Calculated properties

PBEsol+DMFT at 600 K with a fixed double counting, paramagnetic predicts that Hf2Ti3Ga4 (Cmcm) (double counting: fixed, bands: pbesol, kelvin: 600) has a charge gap of the paramagnetic DMFT solution of 0.0 eV, a DMFT mass enhancement of 1.25, a Sommerfeld parameter γ per f.u. in dynamical mean-field theory (DMFT) of 29.1 mJ/(mol K²), a DMFT long-time local moment along one axis in the paramagnetic state, maximum over sites of 0.40 Bohr magnetons and a maximum instantaneous local moment along a single axis (DMFT) of 1.669 Bohr magnetons.
r2SCAN+rVV10 predicts that BiGeTe3 (R-3) has a net magnetic moment μ of 0.00 Bohr magnetons per atom.
r²SCAN gives Ti3GeO8 (C222) a calculated density of 4.26 g/cm^3, an E_compound − E_competing phases of 30 meV atom⁻¹ and a cohesive energy of 6.31 eV/atom.
r2SCAN+rVV10 predicts that the (01-11) facet of PtAgBi2 (P-3m1, no. 164) has a surface energy per unit area of 0.82 J/m^2.
r²SCAN gives YFe8Ga4 (I4/mmm, no. 139) a B0 of 119 GPa.
GGA-PBEsol predicts that LiSm2Ir2 (Immm, no. 71) has a Hubbard-I f-to-conduction-band excitation energy of 4.9 eV.
r²SCAN gives ScCoSi3 (Cmmm, no. 65) a cell volume per atom of 15.1 Å³/atom.
r²SCAN gives CaFe5As3 (P21/m) a largest atomic magnetic moment of 3.15 Bohr magnetons, a net magnetization of 0.31 T, an abs((N_↑ − N_↓)/(N_↑ + N_↓)) at EF of 15 % and a lowest energy among non-FM spin configurations, referenced to FM of -56 meV per magnetic atom.